{"formula": "bare tetragonal SrTiO3(001), TiO2-ended", "case": "ordered monolayer of the thiol C10H5F17S (R-SH → RS* + H*, R = 1H,1H,2H,2H-perfluorodecyl, H* on a surface anion), 3.3 molecules per nm², 1 per cell", "xc": "r2SCAN+rVV10 on rev-vdW-DF2 geometries", "remark": "not checked against measurements", "ΔE_rxn per molecule (vs uncoated surface + gas, negative if favourable) [eV]": -1.99}
{"formula": "a-InZnO (In:Zn = 1:3)", "case": "Zn atom (bonded to 4 O; 3.15 Å from the defect) at an O vacancy holding two H (charge 0; as two H on metals; the missing O was bonded to 4 Zn; nearest metals Zn at 1.7 Å, Zn at 2.0 Å, Zn at 2.5 Å, Zn at 3.1 Å and Zn at 3.4 Å)", "xc": "r2SCAN", "remark": "not checked against measurements; a learned potential made the glass; includes a lasting rearrangement of the glass; with the core hole its sign may differ", "Zn 1s XPS binding energy shift (initial-state approximation) referenced to the mean of all Zn sites in the defect-free film [eV]": -0.33, "initial-state contribution to the Zn 1s binding energy shift, referenced to the same atom with no defect present [eV]": 0.15}
{"formula": "La-doped monoclinic HfO2 (P21/c) with La on 12.5% of cation sites and charge-compensating vacancies on 3.12% of O sites", "case": "in-plane cell vectors of the polar phase's (001) plane scaled by +2% biaxial strain, own orientation of lowest energy, one special quasi-random Hf28La4O62 cell", "xc": "LDA", "remark": "not checked against measurements", "shortest edge length of the pseudo-cubic unit cell [Å]": 5.144, "b_pc (a_pc ≤ b_pc ≤ c_pc) [Å]": 5.150, "max(a_pc, b_pc, c_pc) [Å]": 5.315}
{"formula": "Mn at the bcc Mo Σ13 (510)[001] symmetric tilt boundary", "case": "one segregated atom for every 0.76 nm² of boundary", "xc": "PBEsol", "remark": "the same calculation in r2SCAN missed its lab check", "segregation energy at the most stable site, relative to a substitutional site in bulk Mo (negative = favorable segregation) [eV]": -0.71}
{"formula": "isolated slab with 4 metal-atom layers built from bulk ferroelectric Pca21 Hf0.5Zr0.5O2 in the (001) orientation", "case": "2 H2O adsorbed for every 26 Å² of each face, alternately stacked Hf and Zr planes, polar direction parallel to c", "xc": "r2SCAN on r2SCAN+rVV10 geometries", "remark": "not checked against measurements; it may have no barrier to the lower form; sensitive to the arrangement of H; only metastable", "ΔE_vac (P+ surface minus P− surface) [eV]": -0.57}
{"formula": "Sb substituting for Ta in amorphous Ta4N", "case": "averaged over sites", "xc": "RPBE on r2SCAN geometries", "remark": "not checked against measurements; a learned potential made the glass; other atoms move most in some hops; some hops differ from the host atom's; only 2 sites gave a value; sites were chosen for an easy hop of the host's atom", "vacancy-hop activation energy relative to Ta self-diffusion (migration barrier difference minus binding energy) [eV]": 0.09}
{"formula": "amorphous In-Ga-Zn-O (In:Ga:Zn = 3:2:1)", "case": "In atom (bonded to 5 O; 2.55 Å from the defect) at an O vacancy holding one H (charge +1; as H on metal; the missing O was bonded to 1 In and 2 Ga; nearest metals Ga at 1.7 Å, Ga at 2.1 Å, In at 2.5 Å, Ga at 3.0 Å and Zn at 3.6 Å)", "xc": "r2SCAN", "remark": "such values missed their lab check, which had only other elements; a learned potential made the glass", "¹¹⁵In quadrupole coupling C_Q (eQV_zz/h) [MHz]": 134, "EFG asymmetry parameter η": 0.72}
{"formula": "a-GaZnO (Ga:Zn = 1:5)", "case": "O atom (bonded to 4 Zn; 2.80 Å from the defect) at an O vacancy (charge +2; the missing O was bonded to 1 Ga and 2 Zn; nearest metals Zn at 1.8 Å, Zn at 1.8 Å, Ga at 2.9 Å, Zn at 3.1 Å and Zn at 3.5 Å)", "xc": "r2SCAN", "remark": "not checked against measurements; a learned potential made the glass; without the cell's charged background, about 0.2 eV higher per unit of positive charge; with the core hole its sign may differ", "O 1s XPS binding energy shift (initial-state approximation) referenced to the mean of all O sites in the defect-free film [eV]": 0.27, "initial-state contribution to the O 1s binding energy shift, referenced to the same atom with no defect present [eV]": 0.51}
{"formula": "BN", "sg": "F-43m", "case": "Be on B's site next to C on B's site, in its lowest form at each charge", "xc": "DD-r2SCAN", "remark": "the pair may not be bound; not checked against measurements", "trace of the relaxation volume tensor for q = -2, E_F at the VBM [Å3]": 6.6, "relaxation volume in charge state -2 with the Fermi level at the conduction band minimum [Å3]": 5.4, "(dE_f/dε_∥)_min over orientations, (001) biaxial strain, tension positive, q = -2, E_F = E_VBM [meV/%]": -307, "upper bound over defect orientations of the formation energy change per unit tensile biaxial strain in the (001) plane, charge -2, Fermi level at VBM [meV/%]": -204, "strain derivative of the defect formation energy for uniaxial stress along [110] (tensile strain positive), charge state -2, E_F at the VBM, minimum over defect orientations [meV/%]": -204, "formation energy change per unit tensile strain under [110] uniaxial stress, highest value over orientations, q = -2, E_F at the valence band maximum [meV/%]": -24}
{"formula": "(001)-oriented polar orthorhombic Hf0.5Zr0.5O2 (space group Pca2_1) between short-circuited titanium-terminated TiN(111) electrodes", "case": "8 cation planes, ordered alloy model, TiN in the rock-salt structure strained to fit the film, abrupt interfaces with a single polar domain, P counted from cubic fluorite, top-interface first electrode plane with its metal swapped for Pt, polarized toward the top interface", "xc": "r2SCAN+rVV10", "remark": "not checked against measurements; an electrode reconstructed; the reference film became distorted at an interface", "modification-induced shift of the top electron barrier height relative to the unmodified interface [eV]": 2.45}
{"formula": "reaction cyclo[C(CF3)CHC(CF3)OSiHO]* → SiHOC(CF3)(CHC(CF3)(O))* on Ir(111)", "xc": "r2SCAN+rVV10//rev-vdW-DF2", "remark": "not checked against measurements", "reaction energy relative to isolated adsorbed species, without coadsorbate interactions [eV]": 0.49}
{"formula": "wurtzite Al0.67Sc0.33N(0001) film sandwiched between Ti-terminated TiN(111) electrodes under short-circuit conditions", "case": "8 cation planes thick, ordered alloy with zigzag chains of the rarer cation, rock-salt TiN strained to fit the film, abrupt single-domain model, with 1 N removed and 1 O added for each outermost cation at its top interface, polarized toward the top interface", "xc": "LDA on r2SCAN+rVV10 geometries", "remark": "not checked against measurements; the electrode is strained by up to 5.6%; a band edge is near the Fermi level in r2SCAN+rVV10, so carriers may spill into the film", "out-of-plane E-field in the film (negative if depolarizing) [MV/cm]": -2.3}
{"formula": "cubic diamond (carbon)", "case": "C_i-As_C associate, charge 0, spin 1/2, about Cs symmetry, nucleus: C with 4 C at 1.50 to 1.56 Å, 2.17 Å from the atom with the most spin, mean of 2 alike", "xc": "r2SCAN on HSE06 geometries", "remark": "its atoms moved far from the named sites; in a test radical the isotropic part was over 25% off the all-electron value", "isotropic HFCC for ¹³C [MHz]": 46.1, "b(¹³C) (where A∥ = a + 2b) [MHz]": 3.99}
{"formula": "a-Si3N4 surface at coverages of 4.3 nm⁻² for NH2 and 4.3 nm⁻² for NH", "case": "etch step (*N)2(*NH)Si(NH2) + H2O(g) → (*N)2(*NH)Si(OH) + NH3(g) (H2O replacing NH2), scission of the 1.71 Å bond at the Si with starting Si-N bonds of 1.71, 1.71, 1.81 and 1.85 Å, in-plane cell area 1.16 nm²", "xc": "HSE06-D3(BJ)//r2SCAN+rVV10", "remark": "r2SCAN+rVV10 missed its lab check on barriers; its edge-sharing tetrahedra may be unusually reactive; one patch of a glass that a learned potential made; one site of one small amorphous model; other bonds change too; the surface is metastable, as it has a lower form", "energy barrier from the adsorbed reactants to the transition state [eV]": 1.68}
{"formula": "amorphous In-Ga-Zn oxide (In:Ga:Zn = 3:1:1)", "case": "O atom (neighbours Ga at 1.83 Å (which has 4 O), In at 2.09 Å (6 O), In at 2.27 Å (6 O); 2.55 Å from the defect) at an O vacancy with one H 2.1 Å away (charge -1; as H on metal; the missing O was bonded to 1 In and 3 Zn; the metals nearest to the vacant site are Zn at 1.6 Å, Zn at 1.9 Å, In at 2.0 Å, Zn at 2.7 Å and Zn at 3.3 Å)", "xc": "r2SCAN", "remark": "such values missed their lab check; a learned potential made the glass; it may ionize in a larger cell; metals trap two of the electrons, and in HSE06 such forms are almost never as stable as charge +1", "C_Q (e²qQ/h) of ¹⁷O [MHz]": 3.55, "EFG asymmetry parameter η": 0.82}
{"formula": "copper (Cu)", "sg": "Fm-3m", "case": "antimony atoms randomly occupying copper lattice sites, 2.9 defects per 100 lattice sites, static lattice, directionally averaged", "xc": "PBEsol + Kubo-Greenwood", "residual resistivity ρ_0 [μΩ-cm]": 11.0, "ratio of residual resistivity ρ_0 to defect content [μΩ cm per % of sites]": 3.8}
{"formula": "fluorinated wurtzite ZnO(10-10), with 11.9 F per nm²", "case": "C atom (in C5HF6O2; bonded to H and 2 C) of reacted hexafluoroacetylacetone (enol) (split into C5HF6O2 (on Zn) and H (on O)), coverage 0.75 per nm²", "xc": "r2SCAN+rVV10", "remark": "the surface is metastable, as it has a lower form; other products may be lower", "d(C–H) [Å]": 1.08, "lower end of the C–C bond-length range [Å]": 1.39, "longest C–C bond length [Å]": 1.40, "height above the topmost non-hydrogen atom of the adsorbate-free surface [Å]": 1.3}
{"formula": "S at a subsurface interstitial site of Pd(111)", "case": "1.7 sulfur atoms per nm², in the most stable of the sites lying 2.15 to 4.3 Å under the surface", "xc": "rev-vdW-DF2", "largest shift in a host atom's position [Å]": 0.39, "host-lattice strain energy [eV]": 1.49}
{"formula": "H_i near the Si3N4/GaN interfaces (polar faces of GaN)", "case": "2.7 Å into amorphous Si3N4 from interface 1, Ga face (0001) of GaN against Si3N4, bonded to 1 N at charge +2 and to 1 Si at charge -1", "xc": "TASK", "remark": "one site in one model; a metastable level in HSE06; the H stays a proton, with its electrons on the stack's own atoms; its depth differs with its charge; the same calculation in HSE06 missed its lab check", "defect transition level (0/-1) above E_V of GaN [eV]": 2.02}
{"formula": "H(ads) on CoAl(110) with Al/Co termination and 7.7 Cl(ads) per nm² already present", "case": "periodic surface cell of 0.91 square nanometres", "xc": "RPBE//rev-vdW-DF2", "remark": "the same calculation in rev-vdW-DF2 missed its lab check on clean surfaces", "formation energy E_f with respect to gaseous H2 [eV]": -0.34, "change in adsorption energy relative to the clean surface (positive = weaker binding) [eV]": 0.26}
{"formula": "a-TiSi2O6", "case": "one Ne atom, at one cell's bottleneck, in a ring of 3 Ti, 4 Si and 7 O atoms, centred 2.04 Å from the nearest atom of the undisturbed glass, closest contact Ne to O 2.32 Å", "xc": "PBE0-D3(BJ) on r2SCAN+rVV10 geometries", "remark": "not checked against measurements; a learned potential made the glass", "E_a for permeation (highest transition state on the easiest route through the glass vs. the free gas) [eV]": 0.48, "energy barrier for diffusion along the easiest path through the glass (highest point minus lowest-energy site) [eV]": 0.58}
{"formula": "bare hexagonal La2O3(0001)", "case": "ordered monolayer of the phosphonic acid C18H39O3P (R-PO(OH)2 → RPO3H* + H*, R = octadecyl, H* on a surface anion), 2.99 molecules per nm², 2 per cell", "xc": "rev-vdW-DF2", "remark": "this kind of calculation missed its lab check; such tilts were far too large; protons moved, so the layer isn't quite the equation's product; includes a rearrangement of the surface", "mean polar angle of the tail axes w.r.t. the surface normal [°]": 58.5}
{"formula": "reaction Cu(P(CH3)3)(acac)* + H* → Cu(P(CH3)3)* + Hacac* on Al-terminated θ-CuAl2(001) precovered with 16.4 H per nm²", "case": "1.83 nm² cell, Hacac: acetylacetone (enol), acac: acetylacetonate", "xc": "RPBE//rev-vdW-DF2", "remark": "the surface itself rearranges; a bond is so stretched that an adsorbate may be little more than its pieces; the layer rearranges into a higher form than its reference, and a lower one may exist; an adsorbed state may be short-lived; it may split as it lands; the barrier may be far too high, as the path may not begin at the reactant's lowest pose; may include a further rebuilding of the surface; only an estimate, as no saddle converged", "activation barrier with respect to the separately adsorbed reactants [eV]": 1.83}
{"formula": "two-dimensional MoS2 monolayer", "case": "one impact of a neutral 25 eV O atom, normal incidence, impact line 1.44 Å from one top S atom and 1.89 Å from another top S atom, slab at 0 K, at peak force on the projectile", "xc": "RPBE on r2SCAN geometries", "remark": "not checked against measurements; one trajectory, not a mean", "system potential energy measured from that of the unperturbed target and the free projectile [eV]": 4.62}